First-principles data

compound & case & method & remark & result \\
\hline
the reaction SiI* → I* + Si* on Ni-terminated δ-Ni2Si(100) (axes b < a < c) & - & r²SCAN+rVV10//rev-vdW-DF2 & the same calculation in rev-vdW-DF2 missed its lab check; a bond is so stretched that an adsorbate may be little more than its pieces & forward barrier E$_a$,fwd, referenced to the adsorbed reactant 0.15 eV \\
reaction MoH2(Cp)* → MoH(Cp)* + H* on Si-terminated hexagonal MoSi2(10-11) & - & optB88-vdW//rev-vdW-DF2 & the same calculation in rev-vdW-DF2 missed its lab check & forward barrier E$_a$,fwd, referenced to the adsorbed reactant 0.23 eV \\
surface reaction Al(CH$_3$CH(CH$_2$)CH$_3$)3Br(ads) → Al(CH$_3$CH(CH$_2$)CH$_3$)2Br(ads) + CH$_3$CH(CH$_2$)CH$_3$(ads) on aluminum-terminated Al$_3$Ti(110) & - & optB88-vdW//rev-vdW-DF2 & the same calculation in rev-vdW-DF2 missed its lab check; only an estimate, as no saddle converged & forward barrier E$_a$,fwd, referenced to the adsorbed reactant 0.43 eV \\
TaNF$_2$* dissociation to TaNF* + F* over ε-TaN(10$\bar{1}$1) with N termination & - & optB88-vdW//rev-vdW-DF2 & the same calculation in rev-vdW-DF2 missed its lab check & forward barrier E$_a$,fwd, referenced to the adsorbed reactant 0.70 eV \\
CH$_3$OH* → CH$_3$O* + H* on Al/Rh-terminated RhAl(110) & - & rev-vdW-DF2 & this method missed its lab check & forward barrier E$_a$,fwd, referenced to the adsorbed reactant 0.49 eV; transition-state level on the energy profile, with the gas-phase reactant as zero -0.22 eV \\
elementary step *Al(Me-amd)(C$_2$H$_5$) → *Al(Me-amd) + *C$_2$H$_5$ over Al/Co-terminated CoAl(110) & Me-amd: N,N'-dimethylacetamidinate & RPBE//rev-vdW-DF2 & - & forward barrier E$_a$,fwd, referenced to the adsorbed reactant 0.01 eV \\
the reaction TaCp2* → Ta(Cp)* + (Cp)* on Si-terminated TaSi2(10-12) & - & RPBE//rev-vdW-DF2 & the surface itself rearranges; the barrier may be far too high, as the path may not begin at the reactant's lowest pose & forward barrier E$_a$,fwd, referenced to the adsorbed reactant 0.49 eV \\
dissociation of adsorbed MoO$_2$Br$_2$ into adsorbed MoO$_2$Br and Br on Mo/N-terminated β-Mo$_2$N(001) & - & rev-vdW-DF2 & this method missed its lab check; it probably has a faster way to split & forward barrier E$_a$,fwd, referenced to the adsorbed reactant 0.18 eV; transition-state level on the energy profile, with the gas-phase reactant as zero -5.33 eV \\
the reaction Ta(CH3)Cl* → Ta(CH3)* + Cl* on Al-terminated Al3Ta(110) & - & r²SCAN+rVV10//rev-vdW-DF2 & the same calculation in rev-vdW-DF2 missed its lab check & forward barrier E$_a$,fwd, referenced to the adsorbed reactant 0.89 eV \\
reaction Al(CH3CH(CH2)CH3)2(EtCp)* → Al(CH3CH(CH2)CH3)(EtCp)* + CH3CH(CH2)CH3* on Al/Ni-terminated NiAl(110) & - & RPBE//rev-vdW-DF2 & the reactant is unbound in this method, so this means little & forward barrier E$_a$,fwd, referenced to the adsorbed reactant 0.24 eV \\
loss of one H atom from adsorbed SiH$_2$F$_2$ to the surface, forming SiHF$_2$* and H*, on Si-terminated NiSi$_2$(111) & - & optB88-vdW//rev-vdW-DF2 & the same calculation in rev-vdW-DF2 missed its lab check & forward barrier E$_a$,fwd, referenced to the adsorbed reactant 0.61 eV; transition-state level on the energy profile, with the gas-phase reactant as zero 0.33 eV \\
the reaction Si(CH3)3(N(C(CH3)(NCH3))(CH3))* → Si(CH3)2(N(C(CH3)(NCH3))(CH3))* + CH3* on Ru(0001) & - & optB88-vdW//rev-vdW-DF2 & the same calculation in rev-vdW-DF2 missed its lab check & forward barrier E$_a$,fwd, referenced to the adsorbed reactant 0.68 eV; transition-state level on the energy profile, with the gas-phase reactant as zero -1.37 eV \\